Q: What does HSE06 give for Bi2Fr9Sb [Immm] ((010) biaxial strain, ε = -0.75%)?
A: The lattice parameter a is 6.713 Å, the lattice parameter b is 9.697 Å, the c-axis lattice parameter is 20.16 Å, the theoretical density is 6.446 g/cc, the average distance from each atom to its closest neighbor is 4.106 Å and the shortest Fr nearest-neighbour distance is 4.076 Å.

Q: What does PBE+U give for CoCdKF6 [Imma]?
A: The lattice parameter a is 7.370 Å, the lattice parameter b is 7.440 Å and the c-axis lattice parameter is 10.12 Å.

Task: estimate the r²SCAN result for Ni7Co2MoW2 [C2/m] ((010) biaxial strain, ε = -1.5%).
Answer: lattice parameter a 8.687 Å, lattice parameter b 5.054 Å, c-axis lattice parameter 6.849 Å, theoretical density 12.09 g/cc, average distance from each atom to its closest neighbor 2.462 Å and shortest W nearest-neighbour distance 2.435 Å

Task: estimate the HSE06+D3 result for AlSeCl [Pmmn] (2 GPa).
Answer: lattice parameter a 3.441 Å, lattice parameter b 5.090 Å, c-axis lattice parameter 7.014 Å, theoretical density 3.823 g/cc, average distance from each atom to its closest neighbor 2.384 Å and shortest Cl nearest-neighbour distance 2.341 Å
As measured, AlSeCl (monoclinic, P21/m) at ambient pressure has a density of 2.43 g/cm³.

Task: estimate the r²SCAN result for WN [Pnma].
Answer: lattice parameter a 5.731 Å, lattice parameter b 2.853 Å, c-axis lattice parameter 5.003 Å, theoretical density 16.06 g/cc, average distance from each atom to its closest neighbor 2.177 Å and shortest distance between tungsten and a neighbouring atom 2.177 Å
In the lab, WN (phase not stated) shows a density of 15940 kg/m³.

Task: estimate the r²SCAN result for CrPd9Au2 [P4/mmm].
Answer: lattice parameter a 3.934 Å, c-axis lattice parameter 11.87 Å, theoretical density 12.68 g/cc and average distance from each atom to its closest neighbor 2.755 Å

Task: estimate the r²SCAN result for ordered Zn1.5Cd0.5GaNO2 [P1] (+0.75% strain applied along the [100] axis).
Answer: lattice parameter a 5.361 Å, lattice parameter b 5.627 Å, c-axis lattice parameter 5.681 Å, theoretical density 6.005 g/cc, average distance from each atom to its closest neighbor 1.944 Å and shortest N nearest-neighbour distance 1.882 Å

Task: estimate the PBEsol result for Te [Pm-3m] (1.5 GPa).
Answer: lattice parameter a 3.125 Å, theoretical density 6.945 g/cc, average distance from each atom to its closest neighbor 3.125 Å, shortest Te nearest-neighbour distance 3.125 Å, longest Te bond length in the first coordination shell 3.125 Å and volumetric change -2.380 %
Measurements on Te (hexagonal-rhombohedral, metallic, P3121) at ambient pressure find a density of 6.24 g/cm³.

Task: estimate the HSE06+D3 result for GaHgCl4 [P-1] (4 GPa).
Answer: lattice parameter a 6.122 Å, lattice parameter b 6.057 Å, c-axis lattice parameter 8.895 Å, theoretical density 4.884 g/cc, average distance from each atom to its closest neighbor 2.222 Å and shortest Ga nearest-neighbour distance 2.141 Å

Q: What does r²SCAN give for NiPd3Ti2Ge3 [Amm2] ((001) biaxial strain, ε = +1.5%)?
A: The lattice parameter a is 3.762 Å, the lattice parameter b is 11.46 Å, the c-axis lattice parameter is 6.421 Å, the theoretical density is 8.297 g/cc, the average distance from each atom to its closest neighbor is 2.524 Å and the shortest Ge nearest-neighbour distance is 2.443 Å.

Task: estimate the r²SCAN result for RuCaC [P4/nmm] (4.5 GPa).
Answer: lattice parameter a 3.698 Å, c-axis lattice parameter 7.722 Å, theoretical density 4.816 g/cc, average distance from each atom to its closest neighbor 2.372 Å, shortest Ca nearest-neighbour distance 2.987 Å and longest Ca bond length in the first coordination shell 3.277 Å

Task: estimate the PBEsol result for Sc4TeSe5 [C2].
Answer: lattice parameter a 11.70 Å, lattice parameter b 6.753 Å, c-axis lattice parameter 7.410 Å, theoretical density 4.760 g/cc, average distance from each atom to its closest neighbor 2.665 Å and lattice parameter β (conventional cell) 123.2 °

Q: What does r²SCAN give for Rh2Cr2C [R-3m]?
A: The lattice parameter a is 2.731 Å, the c-axis lattice parameter is 26.07 Å, the theoretical density is 9.523 g/cc and the average distance from each atom to its closest neighbor is 2.200 Å.

Q: What does r²SCAN give for In7NAs6 [R3m]?
A: The lattice parameter a is 4.218 Å, the c-axis lattice parameter is 72.40 Å, the theoretical density is 5.659 g/cc and the average distance from each atom to its closest neighbor is 2.539 Å.

Task: estimate the HSE06 result for ordered AlGaS2.5Se0.5 [C2] ((001) biaxial strain, ε = -1.5%).
Answer: lattice parameter a 10.53 Å, lattice parameter b 6.021 Å, c-axis lattice parameter 6.679 Å, theoretical density 4.049 g/cc, average distance from each atom to its closest neighbor 2.367 Å and shortest Se nearest-neighbour distance 2.483 Å

Task: estimate the r²SCAN result for IrTaGe [P-42m].
Answer: lattice parameter a 6.117 Å, c-axis lattice parameter 5.858 Å, theoretical density 13.51 g/cc and average distance from each atom to its closest neighbor 2.599 Å